crystal, symmetry, method, result
Cl2 Hg3 Sb2, P-1, HSE06+D3(BJ), volume per atom 31.4 Å³/atom
calcium platinum gallium germanide (CaPt2GaGe), I4mm, SG4, density of states N(E) averaged over approximately EF ± 0.2 eV 0.462 states/eV per atom
sodium nickel selenide (Na2Ni3Se4), Fmmm, WC, calculated energy band gap 0.00 eV
YNi3Al2 intermetallic, Cmmm, PET-OMat-S (machine-learned potential), wavenumber of the lowest-lying optical phonon at the Brillouin zone centre (negative if imaginary) 102.2 1/cm